Simulation summary

| Compound | Symmetry | Theory | Remark | Result |
|---|---|---|---|---|
| Na4Lu(CO3)3F | Cc | r2SCAN shifted to the HSE06 gap | - | onset of direct absorption at 1 per μm 6.98 eV; calculated onset above band gap 0.38 eV; onset of direct absorption at 10 per μm 8.31 eV; direct absorption at 589 nm 0.00 per μm; efficiency of an ideal solar cell 0.5 μm thick by direct absorption 0.0 % |
| OsNiSr<sub>2</sub>O<sub>6</sub> | R-3, no. 148 | r2SCAN+U | - | magnetic moment 0.40 μB/atom |
| Sn<sub>7</sub>Ru<sub>2</sub>Sr<sub>3</sub> | Cmmm, no. 65 | r²SCAN | - | states at Fermi level with spin-orbit coupling 0.60 per eV per atom |
| PtAg<sub>2</sub>O<sub>4</sub> | C2/m, no. 12 | r²SCAN | - | log moment slope with log volume -0.04; hydrostatic bulk modulus 67.8 GPa |
| FeMnV<sub>2</sub> | P4/mmm, no. 123 | r²SCAN | metallic, and in good metals electrons carry most of the heat | bulk over shear modulus 1.14; longitudinal sound speed 6.00 km/s; transverse sound speed 3.81 km/s; mean sound speed 4.19 km/s; Debye temperature 528 K; minimum lattice thermal conductivity 1.4 W/(m K) |
| Fe<sub>4</sub>Ag<sub>3</sub>CaO<sub>12</sub> | Im-3, no. 204 | r2SCAN+U | - | formation energy -1.27 eV/atom |
| Au<sub>3</sub>Ba<sub>2</sub>Sb | Fmmm, no. 69 | r²SCAN | - | nearest neighbours (Au–Au) 2.78 Å; nearest neighbours (Au–Sb) 2.78 Å; nearest neighbours (Ba–Au) 3.49 Å |
| Pd<sub>9</sub>Nb<sub>2</sub>Sb | P4/mmm, no. 123 | r²SCAN | - | electrons per atom (filled shells, Nb 4d) 3.9; band centre from the Fermi level (filled shells, Nb 4d) -3.59 eV; electrons per atom (filled shells, Pd 4d) 9.2; band centre from the Fermi level (filled shells, Pd 4d) -3.61 eV; electrons per atom (filled shells, Sb 5s) 1.6; band centre from the Fermi level (filled shells, Sb 5s) -9.97 eV |
| Hg<sub>3</sub>NaK<sub>4</sub>F<sub>12</sub> | Im-3m, no. 229 | r²SCAN | - | volume 17.5 Å³/atom |
| 2H-GaAgO<sub>2</sub> | P6<sub>3</sub>/mmc, no. 194 | r2SCAN+SOC | - | valence spin splitting 0.00 meV; valence spin splitting coefficient α 0.00 eV Å; conduction spin splitting 0.00 meV; conduction spin splitting coefficient α 0.00 eV Å |
| BiTeI | P3m1, no. 156 | r2SCAN+rVV10 shifted to the HSE06 gap | - | calculated onset above band gap 0.08 eV; onset of direct absorption at 10 per μm 2.21 eV; direct absorption at 589 nm 8.0 per μm; efficiency of an ideal solar cell 0.5 μm thick by direct absorption 26.1 % |
| AlAuCe | Pnma, no. 62 | r²SCAN | - | states at Fermi level with spin-orbit coupling 0.98 per eV per atom |
| CrUC<sub>2</sub> | Pnma, no. 62 | r²SCAN | - | mean Bader basin volume (U) 15.8 Å³; mean Bader basin volume (Cr) 9.0 Å³; mean Bader basin volume (C) 11.0 Å³ |
| ZrCrSbO<sub>6</sub> | P4<sub>2</sub>nm, no. 102 | r2SCAN+U | - | nearest neighbours (Sb–O) 1.99 Å; nearest neighbours (Cr–O) 2.00 Å; nearest neighbours (Zr–O) 2.07 Å |
| AgFe<sub>3</sub>C<sub>4</sub>O<sub>12</sub> | R32, no. 155 | r2SCAN+U | - | volume 10.4 Å³/atom |
| La<sub>6</sub>CTe<sub>5</sub> | C2/m, no. 12 | r2SCAN+rVV10 | - | interband ε2 (0.5 eV) 14; interband ε2 (0.75 eV) 15; interband ε2 (1 eV) 7.9; interband ε2 (1.25 eV) 3.6; interband ε2 (1.5 eV) 2.2; interband ε2 (2 eV) 3.6 |
| Pd<sub>2</sub>Y<sub>3</sub> | P4/mbm, no. 127 | r²SCAN | - | interband ε2 (3 eV) 7.7; interband ε2 (5 eV) 6.3 |
| NpCoCa<sub>2</sub>O<sub>6</sub> | P2<sub>1</sub>/c, no. 14 | r2SCAN+U | - | electrons per atom (filled shells, Co 3d) 7.1; band centre from the valence band top (filled shells, Co 3d) -2.52 eV; electrons per atom (filled shells, Np 6d) 1.7; band centre from the valence band top (filled shells, Np 6d) -3.78 eV; electrons per atom (filled shells, Np 5f) 3.6; band centre from the valence band top (filled shells, Np 5f) -1.78 eV |
| Zr<sub>3</sub>Hf | Imm2, no. 44 | r²SCAN | - | volume 23.2 Å³/atom |
| CoFeO<sub>5</sub>P | Pnma, no. 62 | HSE06 | - | calculated least direct gap 3.22 eV |
| CuSc<sub>3</sub>N | Cmcm, no. 63 | r²SCAN | - | shear modulus 52.2 GPa; Young's modulus 135 GPa; Poisson ratio 0.29; density 4.32 g/cm³; hydrostatic bulk modulus 108 GPa; universal anisotropy index 0.26 |
| Be<sub>26</sub>ULa | F432, no. 209 | r²SCAN | - | interband ε2 (3 eV) 17; interband ε2 (5 eV) 9.8 |
| TlSeS | C2, no. 5 | r2SCAN+rVV10 shifted to the HSE06 gap | - | calculated onset above band gap 0.39 eV; onset of direct absorption at 10 per μm 2.15 eV; direct absorption at 589 nm 7.5 per μm; efficiency of an ideal solar cell 0.5 μm thick by direct absorption 20.7 % |
| ZnAuMgLa | F-43m, no. 216 | r²SCAN | - | bulk modulus 67 GPa |